DFT results

- 2H-aluminum nitride, neutral N_i, 36-atom host supercell: GGA-PBEsol net spin moment of the cell 1 μB, largest spin moment on one atom 0.280 μB
- CuSn4, slab model of the (110) surface, ~8 Å thick: r²SCAN (remark: doubtful) density of states within about 0.2 eV of the Fermi level 0.327 states/eV per atom
- NdLaTe6, neutral V_Nd in a sheet, 32-atom host supercell: r²SCAN density of states within about 0.4 eV of the Fermi level 0.552 states/eV per atom, spin polarisation near the Fermi level 14.44 %, net spin moment of the cell 9.089 μB, largest spin moment on one atom 3.204 μB
- Mo2S3Te in #156, neutral Mo_Te, 24-atom host supercell: rev-vdW-DF2 (remark: doubtful) net spin moment of the cell 1.995 μB
- Fe2PBr in #99, nanosheet, 1-layer-thick film: PBE+rVV10L (remark: doubtful: it includes the strain energy of another functional's geometry) formation energy 0.00 eV/atom
- (11-20)-oriented 2H-SiGe surface, film thickness: 7.9 Å, termination: H: DFT-LDA ionization potential 4.85 eV
- CoFe, slab model of the (110) surface, ~10 Å thick: GGA-PBE work function 4.88 eV
- zincblende hafnium carbide: DFT-LDA volume 15.2 Å³/atom
- In2SeS in #186: HSE06@PBE calculated smallest direct gap 1.305 eV
- LuOF in R-3m, (0001) surface, 12.4 Å film: PBEsol+D3(BJ) surface energy 1.58 J/m2
- cattierite (cobalt disulfide), (001) facet, 8.1 Å thick film: GGA-PBEsol magnetic moment 0.00 μB/atom
- PbCdSeTe in #160: DFT-LDA bulk modulus 60 GPa
- Ca2Mg3Si in R-3m, Sb substituting for Si, 1 in 4: GGA-PBE substitution energy -1.09 eV
- TiTa3C3 in #160: DFT-LDA lowest optical phonon at the zone centre (negative if imaginary) 72.47 cm⁻¹
- zinc-blende BeSe in F-43m: PW91 calculated band gap 2.69 eV [experiment: band gap = 4.2 eV]
- PtPdCo2 in Pmmm, (110) surface, 4.4 Å film: GGA-PBE work function 5.11 eV
- WMoS2Se2 in Cm, sheet, 1 layer: DFT-LDA electron affinity 4.03 eV
- (010)-oriented Pt2GeSi surface in #11, 7.4 Å thick film: rSCAN (remark: doubtful: it includes the strain energy of another functional's geometry) surface energy 1.34 J/m2
- AlB3SbAs3 in #160: GGA-PBE (remark: doubtful: it includes the strain energy of another functional's geometry) energy of mixing from AlB3Sb4 and AlB3As4 in the P-43m structure 36.25 meV/atom
- GeSi7 in #146, As_Ge, 1 out of 4: r²SCAN substitution energy 0.13 eV
- (110)-oriented HfSnS4 surface in #88, 4.4 Å thick film: GGA-PBE ionization potential 5.95 eV
- α-tin monoxide in #129, nanosheet, 3L: DFT-LDA cleavage energy 0.49 J/m2
- TaWS4 in P-3m1: r2SCAN+rVV10 density of states within about 0.4 eV of the Fermi level 0.307 states/eV per atom
- lonsdaleite (carbon) in #194, (10-10) facet, film thickness: 8.7 Å, termination: H: r²SCAN ionization potential 3.12 eV
- Cd2HgSSe2 in Imm2, (100) surface, 6.4 Å film: GGA-PBEsol ionization potential 5.56 eV
- W3MoB8 in #156, Zr_W (site 2 of 3), x_Zr = 16.7%: TPSS (remark: doubtful: the average over energy may be far from the value at the Fermi level itself, and can even change the other way) density of states within about 0.4 eV of the Fermi level 0.263 states/eV per atom
- (110)-oriented Ta3Mo3N4 surface in #99, 4.3 Å thick film: r2SCAN+rVV10 density of states within about 0.2 eV of the Fermi level 0.847 states/eV per atom
- Zr2TaCo2Si3 in #36, neutral V_Si (site 3 of 3), 48-atom host supercell: GGA-PBEsol density of states within about 0.4 eV of the Fermi level 0.703 states/eV per atom
- Pb2AlNbO6 in #123: GGA-PBEsol lattice constant a 3.943 Å, lattice constant c 7.800 Å, density 8.632 g/cm³, mean distance to the nearest neighbour 2.082 Å, mean distance from Nb to its 6 nearest neighbours 1.974 Å
- (11-20)-oriented Cd4S3Te surface in #166, 9.7 Å thick film: r²SCAN work function 5.00 eV
- Cs2SnBrI5 in #107: r²SCAN lattice constant a 8.316 Å, lattice constant c 11.67 Å
- Hg2SSe in #156: GGA-PBE (remark: without LO-TO splitting) highest zone-center phonon 227 cm-1